Calculated properties

Si₂H₆* dissociation to 2 SiH₃* on Mo(321) pre-covered with 10.8 F atoms/nm², in-plane cell area 1.11 nm²
functional: RPBE//rev-vdW-DF2
remark: not checked against measurements; an adsorbate has partly split; an adsorbed state may be short-lived; it may split as it lands; the layer rearranges into a higher form than its reference, and a lower one may exist
reaction energy (each species adsorbed separately): -0.38 eV

hydroxylated (101) surface of α-cristobalite SiO₂ with 4.9 single silanol groups nm⁻², etch step (*NH)2(*O)SiF + HF(g) + NH3(g) → (*NH)(*O)SiF2···*NH2 + NH3(g) (HF adding across the Si-N back bond, with NH3 as the proton's relay; NH in place of two of the site's O neighbours), surface area of 1.63 nm² per cell
functional: ωB97M-V//r2SCAN+rVV10
remark: not checked against measurements
reaction energy (from the separated reactants to the separated products): -0.50 eV
reaction energy (from the separated reactants to the adsorbed products, before desorption): -0.94 eV
desorption energy of the gaseous product: 0.44 eV

α-AlF₃(011̄2), six-coordinated site, ligand transfer F* + AlCl(CH3)2 → CH3* + AlFCl(CH3), which hands CH3 to a top Al atom (originally bonded to 6 F; already with 2 CH3 in place of as many F), surface area of 1.92 nm² per cell
functional: RPBE//r2SCAN+rVV10
remark: not checked against measurements; other bonds change too
reaction energy (from the separated reactants to the separated products): 0.60 eV
reaction energy (from the separated reactants to the adsorbed products, before desorption): -0.43 eV
desorption energy of the gaseous product: 1.03 eV

cyclo[CCH(O)CH₂CH₂CCHCHCH₂]_ad + O_ad → cyclo[CCH(O)CH₂CH₂CCHCHCH]_ad + OH_ad on the (100) surface of Rh
functional: r2SCAN+rVV10//rev-vdW-DF2
remark: not checked against measurements
reaction energy (each species adsorbed separately): -0.33 eV

the reaction MoO2Br2* + H* → MoO2Br* + HBr* on Mo/Si-terminated tetragonal MoSi2(110)
functional: RPBE//rev-vdW-DF2
remark: this method puts whole depositions too far uphill
reaction energy (each species adsorbed separately): 1.13 eV

otherwise bare Si(001)-(2×1), reaction I* + H* → HI(g) (recombinative desorption) at facing atoms of two dimer rows (Ge-I and Ge-H), A = 2.36 nm² per surface cell
functional: r2SCAN+rVV10
remark: not checked against measurements; a state with two lone dangling bonds may have a lower, spin-polarized form
reaction energy (to the separated products): 2.14 eV

otherwise H-saturated Ge(001)(2×1), reaction SiH2Cl2(g) → SiH2Cl* + Cl* (dissociative adsorption; SiH2Cl goes to the Ge atom and Cl to the B atom) at the two atoms of one dimer (bare Ge and bare B), A = 2.56 nm² per surface cell
functional: rev-vdW-DF2//r2SCAN+rVV10
remark: not checked against measurements; its electronic state is in doubt
reaction energy (from the separated reactants to the product): -1.29 eV

splitting of surface-bound SiI₂N(CH₃)₂ into surface-bound N(CH₃)₂ and SiI₂ on the Si-terminated (210) face of HfSi (b shortest, a longest)
functional: rev-vdW-DF2
remark: not checked against measurements
reaction energy (each species adsorbed separately): 0.18 eV

silicon-rich hydrogenated amorphous silicon nitride (SiN:H) with 13% H (modelled as Si52N56H16), reaction Si-N + HCl → Si-Cl + H-N of one molecule with one Si-N bond, at one 1.78 Å bond picked for a low transition state, with the attacked Si bonded to 3 N and 1 Si, and the leaving N to 3 Si at angles of 103° and 113° to the bond
functional: PBE0-D3(BJ) on r2SCAN+rVV10 geometries
remark: the same calculation in r2SCAN+rVV10 missed its lab check on reaction energies; the glass is a bond-switching model; the attacked bond doesn't fully break
reaction energy (from the free gas and the empty glass, negative if favourable): -0.87 eV

Ta(110) with 3.3 Cl per nm² on its terrace, etch step *TaCl2 + *Cl → TaCl3(g) (the Ta is an adatom, and takes Cl from the terrace), 1.23 nm² cell
functional: r2SCAN+rVV10
remark: not checked against measurements; other bonds change too
reaction energy (to the separated products): 5.50 eV
reaction energy (to the adsorbed products, before desorption): 0.20 eV
desorption energy of the gaseous product: 5.30 eV
desorption energy of the gaseous product (from its lowest adsorbed form found): 5.21 eV

Si(100)(2×1)-Cl, one Cl atop each dimer atom, etch step (*Si)2CCl2 + Cl(g) → (*Si)CCl3 + *Si• (Cl• breaking the C-Si back bond, from the C side; once the site has reacted with 1 Cl2; C in place of the reacting Si atom), surface area of 1.18 nm² per cell
functional: RPBE//r2SCAN+rVV10
remark: not checked against measurements; includes the strain of a crowded layer; other bonds change too; without the halogen atom's spin-orbit coupling
reaction energy (from the separated reactants to the product): -1.78 eV

reaction TaHCp2(NH)* → TaCp2(NH)* + H* on N-terminated ε-TaN(10-11)
functional: r2SCAN+rVV10//rev-vdW-DF2
remark: this method puts whole depositions too far uphill
reaction energy (each species adsorbed separately): -0.55 eV

elementary step HCHO* ⟶ CH₂* + O* on a Ru(0001) surface precovered with 2,3-dimethylbutadiene at 1.3 nm⁻², 1.59 nm² cell, dmbd: 2,3-dimethylbutadiene
functional: r2SCAN+rVV10//rev-vdW-DF2
remark: not checked against measurements
reaction energy (each species adsorbed separately): -1.24 eV

otherwise H-covered Ge(110), reaction PH2* + H* → PH* + H2(g) (elimination from an adsorbed fragment; the group's H leaves with the other site's H) at two bonded surface atoms (Ge-PH2 and Ge-H), 1.36 nm² cell
functional: HSE06-D3(BJ)//r2SCAN+rVV10
remark: not checked against measurements; the path's product lies well above the lowest
reaction energy (to the separated products): 2.11 eV
reaction energy (to the adsorbed products, before desorption): 2.04 eV
desorption energy of the gaseous product: 0.07 eV

the reaction Ni(CH2CHCH2)(Cp)* + H* → Ni(Cp)* + CH3CHCH2* on Ni/Si-terminated NiSi(010) (axes b < a < c)
functional: rev-vdW-DF2
remark: this method puts whole depositions too far uphill
reaction energy (each species adsorbed separately): -1.77 eV

amorphous SiBCN containing 8 atomic percent hydrogen (modeled as Si₂₈B₂₄N₅₄C₈H₁₀), reaction B-N + CH3OH → B-OCH3 + H-N of one molecule with one B-N bond, at one representative 1.44 Å bond, attacked B coordinated to 2 N and 1 C, leaving N coordinated to 2 B and 1 Si at 117° and 121° to that bond
functional: r2SCAN on r2SCAN+rVV10 geometries
remark: the same calculation in r2SCAN+rVV10 missed its lab check on reaction energies; the glass is a bond-switching model; this glass's gap and easiest reactions may be those of defects; the attacked bond doesn't fully break; counted from a lower form of the glass
reaction energy (from the free gas and the empty glass, negative if favourable): 0.51 eV

glassy La₂O₃, reaction La-O + NH3 → La-NH2 + H-O of one molecule with one La-O bond, at one representative 2.46 Å La–O bond, attacked La coordinated by 7 O, leaving O by 4 La at 104°, 106° and 135° to that bond
functional: r2SCAN+rVV10
remark: this method missed its lab check on reaction energies; a learned potential made the glass; other bonds change too; the search is unsure in glasses with a metal; the attacked bond doesn't fully break; includes a lasting rearrangement of the glass
reaction energy (from the free gas and the empty glass, negative if favourable): 0.23 eV

SnF₄ (001) surface, ligand transfer F* + BCl3 → Cl* + BFCl2, which hands Cl to a top Sn atom (originally bonded to 6 F; already with 1 Cl in place of as many F), surface area of 1.65 nm² per cell
functional: HSE06-D3(BJ)//r2SCAN+rVV10
remark: not checked against measurements; the product has a lower form
reaction energy (from the separated reactants to the separated products): 1.09 eV
desorption energy of the gaseous product: 0.59 eV

TiSi₂(131) surface step SiHI₂(ad) → SiI₂(ad) + H(ad) (Strukturbericht C54, Si/Ti-terminated, cell edges a < b < c)
functional: rev-vdW-DF2
remark: not checked against measurements
reaction energy (each species adsorbed separately): 0.50 eV

unmodified (001) face of monoclinic-phase WO₃, etch step *OH + *OH → *O + H2O(g) (H2O forming from OH and a neighbouring OH; once the site has reacted with 2 HBr), surface area of 1.08 nm² per cell
functional: RPBE//r2SCAN+rVV10
remark: not checked against measurements; the initial surface may have a lower form
reaction energy (to the separated products): -0.24 eV
reaction energy (to the adsorbed products, before desorption): -0.27 eV

C₂H₄* dissociation to 2 CH₂* on the Al termination of NiAl(100)
functional: optB88-vdW//rev-vdW-DF2
remark: not checked against measurements
reaction energy (each species adsorbed separately): -0.49 eV

reaction Pt(CH3)3(Cp)* + O* → Pt(cyclo[CCHCHCHCH])(CH3)3* + OH* on Pt(111)
functional: r2SCAN+rVV10//rev-vdW-DF2
remark: this method puts whole depositions too far uphill; an adsorbate's ring lies on the surface, and has nearly left its metal; a pose with a barely broken bond is lower
reaction energy (each species adsorbed separately): -1.78 eV

(1̄11) surface of monoclinic HfO₂, hydroxylated with 2.3 terminal and 2.3 bridging OH per nm², reaction O-H* + NbCl5 → O-NbCl4* + HCl (first ligand exchange), in-plane supercell area of 1.31 nm²
functional: rev-vdW-DF2//r2SCAN+rVV10
remark: not checked against measurements
reaction energy (from the separated reactants to the separated products, at the best site found): -1.81 eV

CH₂OH* → HCHO* + H* on Al/Cu-terminated θ-CuAl₂(101)
functional: optB88-vdW//rev-vdW-DF2
remark: not checked against measurements
reaction energy (each species adsorbed separately): -0.58 eV